Computed values

* gas-phase dissociative ionization e⁻ + Mo(O)EtCl → MoEtCl⁺ + O + 2 e⁻: r²SCAN-D4//ωB97X-D3(BJ) (remark: not checked against measurements; a ground state's spin is unsure) 0 K thermochemical threshold energy 13.92 eV
* (2×2)-O/Ru(0001) with 1/4 ML of O at hcp sites, reaction Hf(NMe2)4 → Hf(NMe2)3* + NMe2* (Hf(NMe2)4 = tetrakis(dimethylamido)hafnium), 1.01 nm² surface unit cell: rev-vdW-DF2//r²SCAN+rVV10 (remark: not checked against measurements) reaction energy from the separated reactants to the adsorbed products, with the surface annealed -2.45 eV
* Nb–In pair (neutral atoms, isolated), minimum-energy electronic state among those found: scalar-relativistic r²SCAN ε$_{HOMO}$(R = 0.8 Å) -3.69 eV, ε$_{HOMO}$(R = 0.9 Å) -3.69 eV, ε$_{HOMO}$(R = 1 Å) -3.68 eV, ε$_{HOMO}$(R = 1.1 Å) -3.66 eV, ε$_{HOMO}$(R = 1.2 Å) -3.71 eV, ε$_{HOMO}$(R = 1.3 Å) -3.92 eV
* the transition state of the gas-phase oxidative addition Mo(CO)5 + Si2H6 → Mo(SiH3)2(CO)5, singlet path: ωB97X-V length of the Si-Si bond being cleaved 2.40 Å, Mayer bond order of the breaking Si-Si bond 0.86, Mo-Si distance (shorter forming bond) 3.18 Å, Mo-Si Mayer bond order (shorter forming bond) 0.16, Mo-Si distance (longer forming bond) 3.22 Å, Mo-Si Mayer bond order (longer forming bond) 0.15